First-principles data

[DFT-r2SCAN] Ge4 Ni3 Pd1 Y2 (P-4m2): bulk modulus = 132 GPa
[DFT-r2SCAN] YMg2Ga6 (P6/mmm): bulk modulus = 62 GPa
[DFT-r2SCAN] Co2 Ni5 (C2/c): bulk modulus = 222 GPa
[DFT-r2SCAN] Al5 Ga1 Zn1 (P4/mmm): bulk modulus = 77 GPa
[DFT-r2SCAN] Ni2IrCu (Cmmm): bulk modulus = 239 GPa
[DFT-r2SCAN] In3 Sr1 Y2 (P4/mmm): bulk modulus = 48 GPa
[DFT-r2SCAN] La2 P4 Y1 Zr1 (P2/m): bulk modulus = 94 GPa
[DFT-r2SCAN] F6 Mg1 Sr2 (I4/mmm): bulk modulus = 72 GPa
[DFT-r2SCAN] Cu9SbAs2S12 (I-42m): bulk modulus = 80 GPa
[DFT-r2SCAN] Ru2 Sc1 Ti1 (Fm-3m): bulk modulus = 191 GPa
[DFT-r2SCAN] Fe1 Rh2 Se4 (C2/m): bulk modulus = 80 GPa
[DFT-r2SCAN] Ag1 Al1 Ba1 F6 (P312): bulk modulus = 58 GPa